DFT (r2SCAN) run on Ir5Pd (Cmmm) finished: N(EF) including spin-orbit coupling = 1.08 per eV per atom
DFT (r2SCAN) run on Y3Ni8Pt (R3m) finished: N(EF) including spin-orbit coupling = 0.67 per eV per atom, cohesive energy with SOC = 4.89 eV/atom
DFT (r2SCAN) run on CrNi2Ir2 (Immm, No. 71) finished: N(EF) including spin-orbit coupling = 1.15 per eV per atom, cohesive energy with SOC = 5.15 eV/atom
DFT (r2SCAN) run on BaPt3AuGa (P-6m2) finished: N(EF) including spin-orbit coupling = 0.34 per eV per atom
r²SCAN+rVV10 run on Ba2InSbP (P21/m, No. 11) finished: N(EF) including spin-orbit coupling = 0.52 per eV per atom
DFT (r2SCAN) run on ErPt2Si2 (P4/nmm) finished: N(EF) including spin-orbit coupling = 0.45 per eV per atom
DFT (r2SCAN) run on Mn3InSb5 (P6/mmm, No. 191) finished: N(EF) including spin-orbit coupling = 0.47 per eV per atom
DFT (r2SCAN) run on Ca2Ir2ZnSn3 (Cm) finished: N(EF) including spin-orbit coupling = 0.41 per eV per atom